RPBE on rescaled r2SCAN geometries predicts that cleavage along a (100) plane decorated with He interstitials in Cu (space group Fm-3m) (He areal density 3.92 nm⁻², i.e. 1 per 4 in-plane primitive cells, uncharged cell, interlayer spacing 1.79 Å at the cut) (remark: not checked against measurements) has a change in the rigid work of separation per He atom (from the pure crystal's) of -2.21 eV, a peak traction (in rigid separation, estimated at r2SCAN's peak opening) of 8.67 GPa and a relative change in the peak traction (from the pure crystal's, estimated at r2SCAN's peak opening) of -52.5 %.